low-density amorphous InGaZnO4 (5.53 g/cm³), O atom (bonded to 2 In and 1 Ga; 3.15 Å from the defect) at interstitial H (charge -1; as H on metal; nearest metals In at 1.9 Å, In at 2.3 Å, Ga at 3.2 Å, In at 3.2 Å and In at 3.3 Å)
functional: LAK on r2SCAN geometries
remark: such values missed their lab check; a learned potential made the glass; usually not the lowest form at this charge
¹⁷O NMR quadrupolar coupling parameter C_Q: 4.42 MHz

clean Ti-terminated TiN(111) surface with an adsorbed Mg_4 cluster, unreacted with the surface
functional: DFT-PBEsol
remark: the same calculation in r2SCAN+rVV10 missed its lab check; the slab's magnetism may be an artefact
energy of the heaped or upright form less the flat-lying form: 1.46 eV

gas-phase reaction Si(CH3)3(N(CH3)2) + C6H5OH → Si(CH3)3(OC6H5) + HN(CH3)2, second reactant: a molecular model of a phenolic hydroxyl; surface modeled: an oxidised carbon mask, or a resist
functional: ωB97X-D3(BJ)
ΔS‡(298 K, 1 bar) relative to separated reactants on the singlet surface: -200.3 J/(mol K)
zero-point energy of the singlet transition state relative to the separated reactants: 8.7 kJ mol⁻¹

O3 on acac-precovered Rh(111) (1.3 acac/nm²), 1.57 nm² cell, acac: acetylacetonate
functional: rev-vdW-DF2
remark: this method missed its lab check on clean surfaces; an adsorbed state may be short-lived; only a state on top of the layer, and a chemisorbed one may have been missed; it may split as it lands
E_ads (negative if bound): -0.52 eV

amorphous SiO2 with 4.1 OH per nm², Cl atom (in a molecule with no bond to the surface; bonded to Si; accepting 2 H bonds from O) of intact adsorbed SiMe3Cl, coverage 0.69 per nm²
functional: r2SCAN ΔSCF on r2SCAN+rVV10 geometries
remark: not checked against measurements; one small patch, and a learned potential made the glass; the surface is metastable, as it has a lower form
chemical shift ΔE_b of the Cl 2p3/2 photoelectron line against Si-bonded Cl in trimethylsilyl chloride vapour: 0.12 eV
initial-state part of the Cl 2p3/2 shift (relative to Cl bonded to Si in gaseous SiMe3Cl): 1.05 eV
final-state (screening) part of the Cl 2p3/2 shift (relative to Cl bonded to Si in gaseous SiMe3Cl): -0.93 eV

clean C(100)-(2×1) surface of diamond, with symmetric dimers, after uptake of 1.0 O atoms/nm², removal of one surface atom as C(g), A = 1.01 nm² per surface cell
functional: HSE06//r2SCAN+rVV10
remark: not checked against measurements; an upper bound; r2SCAN+rVV10's magnetism here may be an artefact
lowest-energy removal cost among the sites examined, any ligands taken off the surface: 7.55 eV

bixbyite diindium trioxide [Ia-3], C_O-N_O complex, most favourable atomic arrangement for each defect charge
functional: DD-r2SCAN
remark: not checked against measurements
charge-state +3 relaxation volume, Fermi level pinned to the valence band edge: 12.3 Å^3
relaxation volume of the defect with charge +3, electron chemical potential at the CBM: 29.4 Å^3
biaxial strain coefficient of the defect formation energy ((001) plane, tensile positive), lowest value over all orientations, charge state +3, Fermi energy at the valence-band edge: -150 meV/%
max. slope of formation energy vs. (001) biaxial tensile strain across orientational variants of the defect, q = +3, E_F = VBM: -130 meV/%
strain sensitivity of the defect formation energy under [110] uniaxial tensile stress, signed minimum over orientations (q = +3, Fermi level at VBM): -71 meV/%
upper limit over orientations of the formation energy vs. tensile strain slope, uniaxial stress along [110], charge +3, Fermi energy at the valence band edge: -29 meV/%

wurtzite AlN [P63mc], P on Al's site, charge +1, spin 1/2, about Cs symmetry, nucleus: Al with 4 N at 1.88 to 1.90 Å, 5.18 Å from the atom with the most spin, mean of 2 alike
functional: DFT-HSE06
remark: this charge is never the stable one
²⁷Al nuclear quadrupole coupling constant (NQCC): 1.82 MHz
EFG asymmetry parameter η: 0.57
Voronoi spin population of the atom: 0.003 electrons
s-projected spin magnetization within the atom's PAW sphere: 0.002 electrons
N_p↑ − N_p↓ in the atom's PAW sphere: 0.001 electrons

OH-terminated amorphous HfO2 (6.7 OH nm⁻²), bis(ethylcyclopentadienyl)ruthenium adsorbed on a full inhibitor layer of aniline (bound by aniline + OH* → C6H6N* + H2O; 4.2 per nm²), less one molecule per cell,, slab cell with a surface area of 1.19 nm²
functional: transition-state theory on HSE06-D3(BJ)//r2SCAN+rVV10
remark: not checked against measurements; one patch of a glass that a learned potential made; with estimated vibrations
Arrhenius activation energy of molecular desorption at 250 °C: 0.75 eV
decadic logarithm of the molecular desorption rate constant in s⁻¹ at 150 °C: 9.3
decadic logarithm of the molecular desorption rate constant in s⁻¹ at 250 °C: 11.0
decadic logarithm of the molecular desorption rate constant in s⁻¹ at 350 °C: 12.1

splitting of surface-bound SiHOCH(CH2N(CH3)2)(CH3) into surface-bound SiOCH(CH2N(CH3)2)(CH3) and one hydrogen adatom on the NiSi(111) face terminated by both nickel and silicon
functional: harmonic transition-state theory on r2SCAN+rVV10//rev-vdW-DF2
remark: the same calculation in rev-vdW-DF2 missed its lab check on barriers; the surface itself rearranges; the saddle has no imaginary mode on a rigid slab
log10 of the forward rate constant in s⁻¹ at 200 °C: 9.5
log10 of the forward rate constant in s⁻¹ at 300 °C: 10.1
log10 of the forward rate constant in s⁻¹ at 400 °C: 10.5

the gas-phase reaction Si(NiPr2)(OMe)3 → Si(NHiPr)(OMe)3 + propene
functional: transition-state theory on ωB97M(2)//PBE0-D3(BJ)
remark: not checked against measurements
base-10 logarithm of the high-pressure limiting rate constant (in s⁻¹) at 200 °C: -19.6
base-10 logarithm of the high-pressure limiting rate constant (in s⁻¹) at 300 °C: -13.8
base-10 logarithm of the high-pressure limiting rate constant (in s⁻¹) at 400 °C: -9.8

CH3NH2(ads) → CH3(ads) + NH2(ads) on Cu(111)
functional: harmonic transition-state theory on r2SCAN+rVV10//rev-vdW-DF2
remark: the same calculation in rev-vdW-DF2 missed its lab check on barriers
log10 of the forward rate constant in s⁻¹ at 200 °C: -9.9
log10 of the forward rate constant in s⁻¹ at 300 °C: -5.8
log10 of the forward rate constant in s⁻¹ at 400 °C: -2.9
log10 of the backward rate constant in site⁻¹ s⁻¹ at 300 °C and unit coverages: -3.3
log10 of the reaction probability per gas-surface collision at 300 °C: -13.9

gas-phase reaction Mo(EtCp)(CO)2(NO) → Mo(EtCp)(CO)2 + NO
functional: a collision-limit estimate on ωB97M(2)//PBE0-D3(BJ)
remark: not checked against measurements; a ground state's spin is unsure
upper-bound log10 k(p→∞) at 200 °C, with k in s⁻¹: -20.5
upper-bound log10 k(p→∞) at 300 °C, with k in s⁻¹: -13.6
upper-bound log10 k(p→∞) at 400 °C, with k in s⁻¹: -8.8

Ag substituting for one Co atom at a depth of 0.1 Å in Co/Si-terminated CoSi(100)
functional: RPBE on rescaled rev-vdW-DF2 geometries
remark: the same calculation in rev-vdW-DF2 missed its lab check on pure metals; the clean slab may be magnetic
formation energy of substitutional Ag on the Co site, referenced to solid Ag and ferromagnetic solid Co: 0.67 eV

the gas-phase oxidative addition Ru(acac)2(CO) + HCl → RuH(acac)2Cl(CO), acac: acetylacetonate
functional: PBE0-D3(BJ)//ωB97X-D3(BJ)
remark: the same calculation in ωB97M-V missed its lab check on transition metals' reaction enthalpies; a species has a lower, rearranged form
enthalpy change of the reaction at 298 K: 30.9 kJ mol⁻¹

zincite (zinc monoxide), N_O-N_O complex, charge -1, spin 1/2, about Cs symmetry, nucleus: Zn with 1 N at 1.93 Å and 3 O at 2.00 to 2.01 Å, 1.93 Å from the atom with the most spin, mean of 2 alike
functional: DFT-HSE06
C_Q(⁶⁷Zn): -20.6 MHz
EFG asymmetry parameter η: 0.23
Voronoi spin population of the atom: 0.003 electrons
s-projected spin magnetization within the atom's PAW sphere: -0.004 electrons
N_p↑ − N_p↓ in the atom's PAW sphere: -0.003 electrons
d contribution to the site's PAW-sphere spin magnetisation: 0.009 electrons

polar orthorhombic (Pca21) ZrO2 with Al on 3.12% of the cation sites, Sc on 3.12% of the cation sites and compensating vacancies on 1.56% of the O sites, stress-free, one quasi-random Zr30AlScO63 cell, uniform polarization reversal with the polar and spacer layers swapping roles
functional: DFT-r2SCAN
remark: not checked against measurements
activation barrier for ferroelectric switching: 35.3 meV per formula unit
relative energy of the reversed state (initial state = 0, dopants not redistributed): 21.6 meV per formula unit
P_sp (half the switching charge along c): 45.2 μC/cm2

intermediate of the gas-phase ligand exchange Cu(dmap)2 + BH3 → CuH(dmap) + BH2OCH(CH2N(CH3)2)(CH3), doublet, with both the old and the new bonds; dmap: 1-dimethylamino-2-propoxide
functional: ωB97X-D3(BJ)
S − ΣS(free reactants) at 298 K, 1 bar: -162.6 J/(mol K)
bond length d_Cu–B of the additional bond between the two reacting species: 2.41 Å
Mayer bond order (MBO) of the additional Cu–B bond linking the reactants: 0.23
Hirshfeld partial charge summed over the first reactant's atoms: 0.36 e
net spin population on the first reactant fragment: 0.93

freestanding (010)-oriented Hf0.5Zr0.5O2 thin film 6 cation layers thick, cut from the ferroelectric orthorhombic Pca2_1 phase, 1:1 replacement of O with NH on both faces, 1 per face per 27 Å² cell, Hf and Zr occupying alternate planes, polar along c
functional: r2SCAN+rVV10
remark: not checked against measurements; sensitive to the arrangement of H
mean bond length of NH with 2 nearest-neighbour cations at the face of lower vacuum energy: 2.15 Å
mean net charge per NH from Bader analysis (bound to 2 cations, lower-vacuum-level face): -1.18 e
⟨d_M–O⟩ for μ_2-O at the lower-E_vac surface: 2.03 Å
mean Bader charge on O atoms coordinated by 2 cations on the lower-vacuum-level face: -1.28 e
⟨d_M–O⟩ for μ_3-O at the lower-E_vac surface: 2.11 Å
mean Bader charge on O atoms coordinated by 3 cations on the lower-vacuum-level face: -1.33 e

bare W(110), reaction Ta(NMe2)5 → Ta(NMe2)4* + NMe2* (Ta(NMe2)5 = pentakis(dimethylamido)tantalum) at a full inhibitor layer of acetylacetone (enol) (bound by Hacac → C5H7O2* + ½ H2; 2.7 per nm²), less one molecule per cell,, 1.48 nm² cell, gas at 10 Pa
functional: transition-state theory on optB88-vdW//r2SCAN+rVV10
remark: not checked against measurements; a product has no bond to the surface, and might desorb; with estimated vibrations
log10(k_rev/s⁻¹) at 250 °C: -0.5

an As dangling bond (backed by one As, one Ga and one In) with added H near the interface of Al2O3 on As-terminated In0.5Ga0.5As(001), 0.9 Å into the In0.5Ga0.5As from interface 1, the upper As-terminated (001) face of In0.5Ga0.5As against Al2O3
functional: HISS
remark: one site in one model; a lower structure may be missing; not checked against measurements
energy change upon passivation, with atoms supplied by or released as H2 molecules and the Fermi energy at the center of the In0.5Ga0.5As bandgap (negative when exothermic): -0.57 eV

solid TiBr4, molecular crystal, space group Pa-3, 8 formula units per primitive cell
functional: PBE0-D4//rev-vdW-DF2
remark: the same calculation in rev-vdW-DF2 missed its lab check on differences between like compounds
ΔE_sub (static, no vibrations): 72.5 kJ mol⁻¹
solid-to-gas enthalpy change at 298 K: 67.5 kJ mol⁻¹
D4 dispersion contribution to the static sublimation energy: 80.5 kJ mol⁻¹

native oxide of molybdenum, modeled as amorphous MoO3 with 4.1 OH per nm², reaction O-H* + MoOF4 → O-MoF4(OH)*, 1.46 nm² supercell, gas pressure 10 Pa
functional: transition-state theory on rev-vdW-DF2//r2SCAN+rVV10
remark: this method missed its lab check on sticking probabilities; an upper limit; from a constrained structure, not a true saddle; one patch of a glass that a learned potential made; the product can fall back, so it assumes a further step that takes 1 s; with estimated vibrations
log10 of the net rate per site in s⁻¹ at 150 °C, for this reaction in the absence of competing ones: -13.0
log10 of the net rate per site in s⁻¹ at 250 °C, for this reaction in the absence of competing ones: -13.0
log10 of the net rate per site in s⁻¹ at 350 °C, for this reaction in the absence of competing ones: -13.0
log10 of the net rate per site in s⁻¹ at 450 °C, for this reaction in the absence of competing ones: -13.0

amorphous In-Ga-Zn oxide (In:Ga:Zn = 1:4:1), O vacancy (charge +1; the missing O was bonded to 1 In and 2 Ga; nearest metals In at 1.2 Å, Ga at 2.6 Å, Ga at 3.1 Å, Ga at 3.3 Å and Zn at 3.4 Å)
functional: DFT-r2SCAN
remark: not checked against measurements; a learned potential made the glass; this form is never the stable one in HSE06
second-moment width √M_2 of the full In, Ga and H ESR hyperfine envelope: 851.9 mT
residual In, Ga and H hyperfine-induced ESR width without the dominant nucleus (SD of the full spectrum about its centre): 8.6 mT
spin delocalization (participation ratio, fraction of the ~170-atom cell): 0.021